Computed values

Formula; Symmetry; Method; Result
tetragonal NbV5Mo4; P4/mmm; DFT (r2SCAN); "11 component of the elastic stiffness tensor in Voigt notation 359 GPa; 12 component of the elastic stiffness tensor in Voigt notation 155 GPa; 13 component of the elastic stiffness tensor in Voigt notation 155 GPa; 33 component of the elastic stiffness tensor in Voigt notation 338 GPa; 44 component of the elastic stiffness tensor in Voigt notation 25.4 GPa; 66 component of the elastic stiffness tensor in Voigt notation 23.1 GPa"
triclinic Zn2MnSbO6; P1; r2SCAN+U; "44 component of the elastic stiffness tensor in Voigt notation 65.3 GPa; 55 component of the elastic stiffness tensor in Voigt notation 78.4 GPa; 66 component of the elastic stiffness tensor in Voigt notation 93.0 GPa; 14 component of the elastic stiffness tensor in Voigt notation 12.3 GPa; 15 component of the elastic stiffness tensor in Voigt notation -6.9 GPa; 16 component of the elastic stiffness tensor in Voigt notation 19.2 GPa"
orthorhombic Sr2Ca3Mg3; Immm; DFT (r2SCAN); "11 component of the elastic stiffness tensor in Voigt notation 26.6 GPa; 12 component of the elastic stiffness tensor in Voigt notation 11.9 GPa; 13 component of the elastic stiffness tensor in Voigt notation 19.4 GPa; 22 component of the elastic stiffness tensor in Voigt notation 36.0 GPa; 23 component of the elastic stiffness tensor in Voigt notation 10.2 GPa; 33 component of the elastic stiffness tensor in Voigt notation 25.8 GPa"
monoclinic lithium yttrium orthoborate (Li6Y(BO3)3); P2_1/c; DFT (r2SCAN); "44 component of the elastic stiffness tensor in Voigt notation 50.4 GPa; 55 component of the elastic stiffness tensor in Voigt notation 33.1 GPa; 66 component of the elastic stiffness tensor in Voigt notation 50.3 GPa; 15 component of the elastic stiffness tensor in Voigt notation 14.5 GPa; 25 component of the elastic stiffness tensor in Voigt notation -4.3 GPa; 35 component of the elastic stiffness tensor in Voigt notation 3.4 GPa"
triclinic K4SnSb2F14; P-1; DFT (r2SCAN); "44 component of the elastic stiffness tensor in Voigt notation 14.5 GPa; 55 component of the elastic stiffness tensor in Voigt notation 10.4 GPa; 66 component of the elastic stiffness tensor in Voigt notation 14.7 GPa; 14 component of the elastic stiffness tensor in Voigt notation -0.2 GPa; 15 component of the elastic stiffness tensor in Voigt notation 0.5 GPa; 16 component of the elastic stiffness tensor in Voigt notation -3.9 GPa"
monoclinic RhTi6S12; C2/m; DFT (r2SCAN); "44 component of the elastic stiffness tensor in Voigt notation 60.5 GPa; 55 component of the elastic stiffness tensor in Voigt notation 45.5 GPa; 66 component of the elastic stiffness tensor in Voigt notation 37.1 GPa; 15 component of the elastic stiffness tensor in Voigt notation -10.1 GPa; 25 component of the elastic stiffness tensor in Voigt notation -0.8 GPa; 35 component of the elastic stiffness tensor in Voigt notation -21.3 GPa"
triclinic CeB2O4Cl; P-1; r2SCAN+U; "45 component of the elastic stiffness tensor in Voigt notation 3.1 GPa; 46 component of the elastic stiffness tensor in Voigt notation 1.6 GPa; 56 component of the elastic stiffness tensor in Voigt notation -7.3 GPa"
Ni2RhPt3; P4/mmm; DFT (r2SCAN); "11 component of the elastic stiffness tensor in Voigt notation 412 GPa; 12 component of the elastic stiffness tensor in Voigt notation 142 GPa; 13 component of the elastic stiffness tensor in Voigt notation 190 GPa; 33 component of the elastic stiffness tensor in Voigt notation 316 GPa; 44 component of the elastic stiffness tensor in Voigt notation 140 GPa; 66 component of the elastic stiffness tensor in Voigt notation 85.5 GPa"
monoclinic Bi3O5; C2/m; DFT (r2SCAN); "44 component of the elastic stiffness tensor in Voigt notation 33.7 GPa; 55 component of the elastic stiffness tensor in Voigt notation 53.3 GPa; 66 component of the elastic stiffness tensor in Voigt notation 15.4 GPa; 15 component of the elastic stiffness tensor in Voigt notation -14.9 GPa; 25 component of the elastic stiffness tensor in Voigt notation -18.3 GPa; 35 component of the elastic stiffness tensor in Voigt notation -38.1 GPa"
triclinic BaN4; P-1; DFT (r2SCAN); "11 component of the elastic stiffness tensor in Voigt notation 72.0 GPa; 12 component of the elastic stiffness tensor in Voigt notation 20.7 GPa; 13 component of the elastic stiffness tensor in Voigt notation 42.8 GPa; 22 component of the elastic stiffness tensor in Voigt notation 59.7 GPa; 23 component of the elastic stiffness tensor in Voigt notation 29.4 GPa; 33 component of the elastic stiffness tensor in Voigt notation 68.7 GPa"
SrCaMg4; F-43m; DFT (r2SCAN); "11 component of the elastic stiffness tensor in Voigt notation 46.2 GPa; 12 component of the elastic stiffness tensor in Voigt notation 20.5 GPa; 44 component of the elastic stiffness tensor in Voigt notation 25.0 GPa"
monoclinic Ag8Zn2Al; C2/m; DFT (r2SCAN); "11 component of the elastic stiffness tensor in Voigt notation 155 GPa; 12 component of the elastic stiffness tensor in Voigt notation 99.0 GPa; 13 component of the elastic stiffness tensor in Voigt notation 61.1 GPa; 22 component of the elastic stiffness tensor in Voigt notation 127 GPa; 23 component of the elastic stiffness tensor in Voigt notation 95.5 GPa; 33 component of the elastic stiffness tensor in Voigt notation 164 GPa"